Simulation summary

gas-phase reaction ZrCp2Cl2 + HF → ZrCp2FCl + HCl | CCSD(T)//PBE0-D3(BJ) (remark: not checked against measurements) | reaction enthalpy change, ΔH_rxn (298 K): -2.2 kJ mol⁻¹
gas-phase reaction Si(CH3)2(N(CH3)2)2 + Si(OH)2(OSiH3)2 → Si(CH3)2(N(CH3)2)(OSi(OH)(OSiH3)2) + HN(CH3)2, second reactant: a molecular model of a geminal silanol; surface modeled: silica | PBE0-D3(BJ)//ωB97X-D3(BJ) (remark: not checked against measurements) | enthalpy change from reactants to products at 298 K: -76.7 kJ mol⁻¹